| formula | system | theory | remark | result |
|---|---|---|---|---|
| pristine Ir(111) surface | reaction AlMe2(OiPr) → AlMe(OiPr)* + Me* (dissociative adsorption), 1.02 nm² surface cell | r²SCAN+rVV10 | - | zero-point correction to the activation barrier (from the adsorbed state) -0.03 eV; zero-point correction to the transition-state energy (relative to the separated reactants) 0.00 eV; zero-point correction to the adsorption energy before reaction 0.03 eV; zero-point correction to the reaction energy (from the separated reactants to the product) 0.00 eV |
| H-covered silicon (001) surface with 2×1 periodicity, apart from the reaction site, containing one P atom in the nearest like top-layer site not bonded to the reaction site | reaction Si2H6(g) → SiH3* + SiH3* (dissociative adsorption) at the two atoms of one dimer (bare Si and bare Si), P without H, 2.36 nm² supercell | r²SCAN+rVV10 | - | zero-point correction to the activation barrier (from the adsorbed state) -0.07 eV; zero-point correction to the transition-state energy (relative to the separated reactants) -0.04 eV; zero-point correction to the adsorption energy before reaction 0.03 eV; zero-point correction to the reaction energy (from the separated reactants to the product) 0.05 eV |
| clean Si0.75Ge0.25(001)-2×1 | reaction SiH4(g) → SiH3* + H* (dissociative adsorption) at the two atoms of one dimer (bare Si and bare Si), 2.41 nm² cell | r²SCAN+rVV10 | one random arrangement of the alloy | zero-point correction to the activation barrier (from the adsorbed state) -0.02 eV; zero-point correction to the transition-state energy (relative to the separated reactants) 0.02 eV; zero-point correction to the adsorption energy before reaction 0.04 eV; zero-point correction to the reaction energy (from the separated reactants to the product) 0.06 eV |
| H-covered 4H-SiC(000-1) with bilayer steps | reaction SiHCl(g) + H* → SiH2Cl* (insertion in a surface bond) at a surface Si atom at a step's edge, 2.62 nm² cell | r²SCAN+rVV10 | - | zero-point correction to the activation barrier (from the adsorbed state) -0.01 eV; zero-point correction to the transition-state energy (relative to the separated reactants) 0.03 eV; zero-point correction to the adsorption energy before reaction 0.04 eV; zero-point correction to the reaction energy (from the separated reactants to the product) 0.09 eV |
| bare Ge(100), with buckled dimers (p(2×2)) | etch step (*Ge)2(*GeF)GeF → the surface without it + GeF2(g) (GeF2 leaving, with its neighbour's F; once the site has reacted with 1 F2), 1.28 nm² cell | r²SCAN+rVV10 | a structure isn't fully relaxed; it's only for a move to another site; its electronic state is in doubt; the saddle may be that of another motion | zero-point correction to the activation barrier -0.08 eV |
| β-Si3N4(0001) with 6.0 NH2 and 6.0 NH per nm² | etch step (*N)Si(OH)3 + H2O(g) → *NH + Si(OH)4(g) (H2O breaking the last Si-N back bond; once the site has reacted with 2 H2O), 1.50 nm² cell | r²SCAN+rVV10 | - | zero-point correction to the activation barrier (from the adsorbed state) -0.08 eV; zero-point correction to the transition-state energy (relative to the separated reactants) 0.02 eV; zero-point correction to the adsorption energy before reaction 0.1 eV; zero-point correction to the reaction energy (from the separated reactants to the separated products) 0.04 eV |
| α-cristobalite SiO2(101) at a surface fluorine density of 4.9 nm⁻² | etch step (*O)SiF3 + *Si-F → *O-*Si + SiF4(g) (SiF4 leaving, with a neighbour's F; once the site has reacted with 2 HF), 1.63 nm² surface cell | r²SCAN+rVV10 | - | zero-point correction to the activation barrier -0.02 eV; zero-point correction to the reaction energy (to the separated products) -0.04 eV |
| Si0.5Ge0.5(100)-2×1 with one Cl saturating the dangling bond of each dimer atom | etch step (*Ge)2(*SiCl)GeCl + HCl(g) → (*Ge)2GeCl2 + *SiHCl (HCl breaking the Ge-Si dimer bond), scission of the 2.47 Å bond at the Ge center initially coordinated by one Cl (2.16 Å), two Ge (2.44, 2.45 Å) and one Si (2.47 Å), 1.22 nm² cell | r²SCAN+rVV10 | one random arrangement of the alloy | zero-point correction to the activation barrier (from the adsorbed state) -0.06 eV; zero-point correction to the transition-state energy (relative to the separated reactants) -0.03 eV; zero-point correction to the adsorption energy before reaction 0.03 eV; zero-point correction to the reaction energy (from the separated reactants to the product) 0.07 eV |